Simulation summary

| formula | space group | theory | result |
|---|---|---|---|
| FePdNi$_2$ | No. 25 | PBEsol | magnetic moment per atom 1.15 Bohr magnetons per atom |
| Pt2GeSi | Pmc21 | vdW-DF-cx | density of states within about 0.4 eV of the Fermi energy 0.259 states/eV per atom |